Relaxed structures from a DFT study of gaseous Ru(CO)(tBu-dad); name: carbonyl(1,4-di-tert-butyl-1,4-diazabutadiene)ruthenium

They can include metastable forms and fragments. An ion may have rearranged or come apart. Learned potentials proposed many of the starting structures.

The neutral form of Ru(CO)(tBu-dad) (11 C, 20 H, 2 N, 1 O and 1 Ru atoms, singlet), relaxed in ωB97X-D3(BJ):
35
pbc="F F F"
Ru -0.593 0.716 0.712
C -2.302 0.078 0.597
O -3.282 -0.498 0.363
C 0.366 -0.463 3.156
C 0.624 -1.545 2.096
C 2.032 -2.124 2.274
C -0.435 -2.652 2.192
N 0.511 -0.842 0.819
C 0.835 -1.373 -0.394
C 0.59 -0.527 -1.452
N 0.067 0.676 -1.083
C -0.333 1.731 -2.015
C -0.631 2.945 -1.12
C 0.808 2.064 -2.982
C -1.594 1.312 -2.784
H 1.18 0.276 3.167
H -0.603 0.056 2.959
H 0.267 -0.892 4.165
H 2.143 -2.559 3.28
H 2.791 -1.337 2.144
H 2.232 -2.92 1.541
H -0.376 -3.172 3.161
H -0.288 -3.394 1.393
H -1.444 -2.227 2.079
H 1.258 -2.376 -0.487
H 0.792 -0.769 -2.498
H -1.092 3.768 -1.686
H -1.371 2.676 -0.329
H 0.29 3.316 -0.647
H 0.539 2.929 -3.609
H 1.022 1.218 -3.652
H 1.727 2.303 -2.424
H -1.919 2.11 -3.472
H -2.414 1.091 -2.085
H -1.398 0.406 -3.377

The cation of Ru(CO)(tBu-dad) (11 C, 20 H, 2 N, 1 O and 1 Ru atoms, charge +1, doublet), relaxed in ωB97X-D3(BJ):
35
pbc="F F F"
Ru 0.78 0.517 -0.919
C 1.878 2.085 -1.107
O 2.538 2.995 -1.292
C -1.604 -2.336 -2.673
C -0.257 -1.863 -2.134
C 0.702 -3.03 -1.876
C 0.394 -0.81 -3.06
N -0.39 -1.114 -0.87
C -1.116 -1.309 0.154
C -0.903 -0.305 1.214
N -0.069 0.65 0.997
C 0.12 1.641 2.128
C 0.617 0.878 3.364
C -1.224 2.335 2.39
C 1.158 2.683 1.731
H -2.306 -1.496 -2.784
H -1.466 -2.804 -3.659
H -2.054 -3.092 -2.011
H 0.908 -3.559 -2.818
H 1.658 -2.673 -1.461
H 0.26 -3.746 -1.167
H 0.782 -1.264 -3.983
H -0.311 -0.017 -3.352
H 1.353 -0.373 -2.624
H -1.832 -2.133 0.262
H -1.451 -0.391 2.158
H -0.126 0.165 3.75
H 0.833 1.595 4.17
H 1.545 0.331 3.138
H -1.99 1.641 2.766
H -1.086 3.119 3.149
H -1.601 2.812 1.473
H 1.315 3.369 2.575
H 2.125 2.217 1.495
H 0.819 3.282 0.876

The anion of Ru(CO)(tBu-dad) (11 C, 20 H, 2 N, 1 O and 1 Ru atoms, charge -1, doublet), relaxed in ωB97X-D3(BJ):
35
pbc="F F F"
Ru -1.188 -0.373 0.372
C -2.831 0.423 0.21
O -3.904 0.91 0.174
C -0.669 -1.948 2.503
C 0.773 -1.839 1.969
C 1.572 -0.861 2.85
C 1.451 -3.22 1.973
N 0.577 -1.334 0.625
C 1.578 -0.819 -0.168
C 1.186 0.153 -1.037
N -0.128 0.643 -0.943
C -0.58 1.678 -1.894
C -1.136 2.877 -1.107
C 0.548 2.219 -2.795
C -1.664 1.096 -2.818
H -1.169 -0.941 2.447
H -1.242 -2.686 1.917
H -0.723 -2.229 3.568
H 1.658 -1.219 3.892
H 1.078 0.123 2.842
H 2.588 -0.728 2.445
H 1.541 -3.633 2.995
H 2.464 -3.147 1.544
H 0.871 -3.923 1.353
H 2.604 -1.215 -0.157
H 1.863 0.524 -1.806
H -1.509 3.661 -1.791
H -1.953 2.569 -0.445
H -0.339 3.306 -0.477
H 0.144 3.025 -3.429
H 0.955 1.443 -3.462
H 1.376 2.638 -2.201
H -2.016 1.852 -3.545
H -2.521 0.74 -2.233
H -1.255 0.235 -3.371
